HNMe2 adsorbed on bare α-quartz SiO2(0001), closed by siloxane bridges, coverage 0.70 per nm², intact by ωB97M-V//r²SCAN+rVV10 (remark: not checked against measurements) => adsorption energy (negative if bound) -0.33 eV
HCl on unpassivated Si(111) (2×2) with adatoms and rest atoms, not dissociated, surface concentration 0.65E14 cm-2 by RPA+rSE@PBEsol//r²SCAN+rVV10 (remark: not checked against measurements; at best metastable, as a reacted form is lower in r2SCAN+rVV10) => adsorption energy (negative if bound) -0.25 eV
Al(NMe2)3 adsorbed on bare monoclinic HfO2(-111), not dissociated, surface concentration 0.76E14 cm-2 by RPBE-D3//r²SCAN+rVV10 (remark: not checked against measurements; counts from the monomer, though the vapour can be largely dimers) => adsorption energy (negative if bound) -3.59 eV
chd adsorbed on Al-terminated Al3Ti(110), chd: 1,3-cyclohexadiene by optB88-vdW//rev-vdW-DF2 (remark: the same calculation in rev-vdW-DF2 missed its lab check) => adsorption energy (negative if bound) -0.83 eV, formation energy (against CH4(g) and H2(g)) 5.67 eV
GaEt3 adsorbed on bare Ge(100), with buckled dimers (p(2×2)), not dissociated, surface concentration 0.78E14 cm-2 by rev-vdW-DF2//r²SCAN+rVV10 (remark: the same calculation in r2SCAN+rVV10 missed its lab check; at best metastable, as a reacted form is lower in r2SCAN+rVV10) => adsorption energy (negative if bound) -1.04 eV
NH₃ adsorbed on the Al/Ni-terminated NiAl(110) surface by rev-vdW-DF2 (remark: this method missed its lab check) => adsorption energy (negative if bound) -0.88 eV
Ru(EtCp)2 adsorbed on bare monoclinic WO3(001), not dissociated, surface concentration 0.92E14 cm-2 by r²SCAN+rVV10 (remark: not checked against measurements; the gap nearly closes, so it's sensitive to the cell and method) => adsorption energy (negative if bound) -1.35 eV
H₂ on CO-precovered Ir(111) (5.8 CO/nm²), 1.03 nm² of surface per periodic cell by RPBE//rev-vdW-DF2 (remark: the same calculation in rev-vdW-DF2 missed its lab check on clean surfaces) => adsorption energy (negative if bound) 0.05 eV, change in adsorption energy from the clean surface (positive if weaker) 0.03 eV
AlMe2Cl adsorbed on bare amorphous Al2O3, not dissociated, surface concentration 0.90E14 cm-2 by r²SCAN+rVV10 (remark: not checked against measurements; one small patch, and a learned potential made the glass; counts from the monomer, though the vapour can be largely dimers; at best metastable, as a reacted form is lower in r2SCAN+rVV10) => adsorption energy (negative if bound) -2.85 eV
adsorbed HCl on the aluminum-terminated (001) surface of θ-phase CuAl₂ precovered by 5.5 chlorine atoms per square nanometer, 1.46 nm² of surface per periodic cell by rev-vdW-DF2 (remark: this method missed its lab check on clean surfaces; an adsorbed state may be short-lived) => adsorption energy (negative if bound) -0.36 eV
SiClI₃(ads) on NiSi₂(111) with Si termination by rev-vdW-DF2 (remark: this method missed its lab check) => adsorption energy (negative if bound) -0.71 eV, formation energy (against HCl(g), SiH4(g), HI(g) and H2(g)) -3.46 eV
InMe3 adsorbed on diamond(100)-(2×1), with one H on each dimer atom, coverage 0.99 per nm², intact by r²SCAN+rVV10 (remark: not checked against measurements) => adsorption energy (negative if bound) -0.51 eV
OH adsorbed on TiN(111), with a full layer of O in the places of the next N, and H on one O in three, coverage 1.08 per nm², intact by RPBE (remark: not checked against measurements; an idealized termination; at best metastable, as a reacted form is lower in r2SCAN+rVV10; a bond of the surface opens) => adsorption energy (negative if bound) -3.05 eV
CH₂CHOH/W(110) by optB88-vdW//rev-vdW-DF2 (remark: the same calculation in rev-vdW-DF2 missed its lab check) => adsorption energy (negative if bound) -1.86 eV, formation energy (against CH4(g), H2O(g) and H2(g)) 1.05 eV
SiMe2(NMe2)2 adsorbed on bare bixbyite Y2O3(111), coverage 0.52 per nm², intact by rev-vdW-DF2//r²SCAN+rVV10 (remark: not checked against measurements) => adsorption energy (negative if bound) -1.35 eV
TiF₄ on clean monoclinic ZrO₂(1̄11), not dissociated, surface concentration 0.75E14 cm-2 by rev-vdW-DF2//r²SCAN+rVV10 (remark: not checked against measurements) => adsorption energy (negative if bound) -2.35 eV
Mo(CO)6 adsorbed on bare Mo(110), coverage 0.89 per nm², intact by rev-vdW-DF2 (remark: the same calculation in r2SCAN+rVV10 missed its lab check; partly dissociated, with a bond stretched by over 18%) => adsorption energy (negative if bound) -4.78 eV
H₂Se(ads) on clean Rh(111), not dissociated, surface concentration 1.01E14 cm-2 by r²SCAN+rVV10 (remark: this method missed its lab check; at best metastable, as a reacted form is lower in r2SCAN+rVV10) => adsorption energy (negative if bound) -1.25 eV
TiCl₄ adsorbed on Ru(0001)-(2×2)-O with 0.25 ML O in hcp hollows, not dissociated, surface concentration 0.99E14 cm-2 by vdW-DF2 (remark: not checked against measurements; partly dissociated, with a bond stretched by over 18%; at best metastable, as a reacted form is lower in r2SCAN+rVV10; a bond of the surface opens) => adsorption energy (negative if bound) -1.59 eV
H2O adsorbed on bare wurtzite ZnO(10-10), coverage 0.75 per nm², intact by RPA+rSE@PBEsol//r²SCAN+rVV10 => adsorption energy (negative if bound) -1.17 eV
CH₃F adsorbed on hydroxylated anatase TiO₂(001) with 4.7 × 10¹⁴ terminal OH per cm², not dissociated, surface concentration 0.78E14 cm-2 by rev-vdW-DF2//r²SCAN+rVV10 (remark: not checked against measurements; the real surface's reconstruction is left out) => adsorption energy (negative if bound) -0.36 eV
TiCl4 adsorbed on fluorinated bixbyite In2O3(111), with 10.1 F per nm², coverage 0.56 per nm², intact by ωB97M-V//r²SCAN+rVV10 (remark: not checked against measurements; distant slab atoms move, so it may depend on the cell's size; one of several forms of this termination; at best metastable, as a reacted form is lower in r2SCAN+rVV10; a bond of the surface opens) => adsorption energy (negative if bound) -1.97 eV
PF₃ adsorbed on the Co/Si-terminated CoSi₂(110) surface by rev-vdW-DF2 (remark: this method missed its lab check) => adsorption energy (negative if bound) -1.46 eV, formation energy (against HF(g), PH3(g) and H2(g)) -2.86 eV
SiBr₃CH₃ adsorbed on tetragonal MoSi₂(110) with mixed Mo/Si termination by RPBE//rev-vdW-DF2 (remark: the same calculation in rev-vdW-DF2 missed its lab check) => adsorption energy (negative if bound) -0.73 eV, formation energy (against CH4(g), SiH4(g), HBr(g) and H2(g)) -2.59 eV
AlCl3 adsorbed on fluorinated hexagonal La2O3(0001), with 15.0 F per nm², coverage 0.83 per nm², intact by HSE06-D3//r²SCAN+rVV10 (remark: not checked against measurements; one of several forms of this termination; counts from the monomer, though the vapour can be largely dimers; the surface is metastable, as it has a lower form; a bond of the surface opens) => adsorption energy (negative if bound) -2.66 eV
hexafluorobutadiene adsorbed on bare Ni(111), not dissociated, surface concentration 1.20E14 cm-2 by vdW-DF2 (remark: the same calculation in r2SCAN+rVV10 missed its lab check) => adsorption energy (negative if bound) -0.70 eV
atomic F adsorbed on the clean RuAl(110) surface, at an adsorbate coverage of 1.00 per square nanometre by rev-vdW-DF2 (remark: the same calculation in r2SCAN+rVV10 missed its lab check) => adsorption energy (negative if bound) -4.74 eV, adsorption energy (against half a free F2 molecule) -3.56 eV
AlCl₃ adsorbed at the bare (110) facet of InP, not dissociated, surface concentration 0.68E14 cm-2 by RPA+rSE@PBEsol//r²SCAN+rVV10 (remark: not checked against measurements; counts from the monomer, though the vapour can be largely dimers) => adsorption energy (negative if bound) -2.29 eV
RuCp2 adsorbed on bare β-Si3N4(0001), not dissociated, surface concentration 0.67E14 cm-2 by ωB97M-V//r²SCAN+rVV10 (remark: not checked against measurements; partly dissociated, with a bond stretched by over 18%; the surface is metastable, as it has a lower form) => adsorption energy (negative if bound) -2.46 eV
Ir(EtCp)(cod) adsorbed on Si-terminated IrSi(011) (axes b < a < c), cod: 1,5-cyclooctadiene by rev-vdW-DF2 (remark: this method missed its lab check) => adsorption energy (negative if bound) -1.38 eV, formation energy (against Ir(s), CH4(g) and H2(g)) 14.01 eV
C5Me5H adsorbed on bare Cu(111), not dissociated, surface concentration 1.14E14 cm-2 by rev-vdW-DF2 (remark: the same calculation in r2SCAN+rVV10 missed its lab check) => adsorption energy (negative if bound) -0.95 eV
NEt3 adsorbed on bare Cu2O(111), not dissociated, surface concentration 0.81E14 cm-2 by r²SCAN+rVV10 => adsorption energy (negative if bound) -1.80 eV